Ba4Pd3Au [Pmm2] by r²SCAN => optical dielectric constant (real part, 633 nm) 2.7, imaginary relative permittivity (2nk) at 633 nm 12
LiHoGe [P-62m, No. 189] by r²SCAN => optical dielectric constant (real part, 633 nm) 12, imaginary relative permittivity (2nk) at 633 nm 22
Sc2Mg3Hf2 [Cmmm, No. 65] by r²SCAN => optical dielectric constant (real part, 633 nm) -9.6, imaginary relative permittivity (2nk) at 633 nm 22
Ba2Pt4Zn3In [P-4m2, No. 115] by r²SCAN => optical dielectric constant (real part, 633 nm) -8.0, imaginary relative permittivity (2nk) at 633 nm 15
Mg4AuIn3 [P4/mmm, No. 123] by r²SCAN => optical dielectric constant (real part, 633 nm) -30, imaginary relative permittivity (2nk) at 633 nm 17
NbAu8 [I4/mmm] by r²SCAN => optical dielectric constant (real part, 633 nm) -10, imaginary relative permittivity (2nk) at 633 nm 16
HfRhAu2 [Cmcm] by r²SCAN => optical dielectric constant (real part, 633 nm) 12, imaginary relative permittivity (2nk) at 633 nm 24
sillenite Bi12GaO20 by r²SCAN => optical dielectric constant (real part, 633 nm) 5.5, imaginary relative permittivity (2nk) at 633 nm 0.42
Ru2AlSi [Fm-3m] by r²SCAN => optical dielectric constant (real part, 633 nm) 4.5, imaginary relative permittivity (2nk) at 633 nm 3.5
Sc2InO [Cmcm] by r²SCAN => optical dielectric constant (real part, 633 nm) 2.2, imaginary relative permittivity (2nk) at 633 nm 17
Hf2Se3 [P21/m, No. 11] by r²SCAN => optical dielectric constant (real part, 633 nm) 2.6, imaginary relative permittivity (2nk) at 633 nm 4.2
Sc3Al2Ge4 [C2/m, No. 12] by r²SCAN => optical dielectric constant (real part, 633 nm) 6.5, imaginary relative permittivity (2nk) at 633 nm 25
La3Sc7Pt4 [C2/m, No. 12] by r²SCAN => optical dielectric constant (real part, 633 nm) -4.3, imaginary relative permittivity (2nk) at 633 nm 18
Cs2Ag2Br5 [P4/mmm, No. 123] by r2SCAN+rVV10 => optical dielectric constant (real part, 633 nm) 1.7, imaginary relative permittivity (2nk) at 633 nm 0.72
TlLa5Te4 [I4/m, No. 87] by r2SCAN+rVV10 => optical dielectric constant (real part, 633 nm) 0.73, imaginary relative permittivity (2nk) at 633 nm 8.3
CsSe2 [C2/c, No. 15] by r2SCAN+rVV10 => optical dielectric constant (real part, 633 nm) 3.6, imaginary relative permittivity (2nk) at 633 nm 5.1
MnRhS4 [P21/c] by r²SCAN => optical dielectric constant (real part, 633 nm) 9.9, imaginary relative permittivity (2nk) at 633 nm 20
TiPdAuAl [F-43m, No. 216] by r²SCAN => optical dielectric constant (real part, 633 nm) 4.3, imaginary relative permittivity (2nk) at 633 nm 12
Sc2Mn3Si [P63/mmc, No. 194] by r²SCAN => optical dielectric constant (real part, 633 nm) -0.38, imaginary relative permittivity (2nk) at 633 nm 19
Y2ScPt9 [P4/mmm, No. 123] by r²SCAN => optical dielectric constant (real part, 633 nm) 21, imaginary relative permittivity (2nk) at 633 nm 23
Zr2Ni9Sb [P4/mmm, No. 123] by r²SCAN => optical dielectric constant (real part, 633 nm) -1.2, imaginary relative permittivity (2nk) at 633 nm 32
Pd2Au5Al [Pbam] by r²SCAN => optical dielectric constant (real part, 633 nm) -8.2, imaginary relative permittivity (2nk) at 633 nm 12
Sc4Pd3Ga [R-3m, No. 166] by r²SCAN => optical dielectric constant (real part, 633 nm) -3.0, imaginary relative permittivity (2nk) at 633 nm 7.7
Ba2Pd6GaSb [R-3m, No. 166] by r²SCAN => optical dielectric constant (real part, 633 nm) 3.4, imaginary relative permittivity (2nk) at 633 nm 16